Formula & Case & Functional & Remark & Result \\
\hline
isolated neutral Li–Cr atom pair & vs. E$_{cm}$, classical scattering on the repulsive part of V(r), lowest state found & scalar-relativistic ωB97M-V & not checked against measurements & momentum-transfer cross section (at 100 eV) 1.53 Å²; momentum-transfer cross section (at 300 eV) 0.741 Å²; momentum-transfer cross section (at 1000 eV) 0.297 Å²; momentum-transfer cross section (at 3000 eV) 0.109 Å² \\
the aqueous cleavage of the Ge-H bond of Ge(OH)3-H by OH⁻ & 3 further explicit waters, etchant at 1 mol/L, associative path & PBE0-D3(BJ)/SMD//B3LYP-D4 & this method missed its lab check; the change with temperature is unreliable; ωB97M-V's barriers for Ge and SiGe are far above those from measured etch rates & log10 of the Eyring rate per bond in s⁻¹ (80 °C, 1 mol/L of etchant) -1.5 \\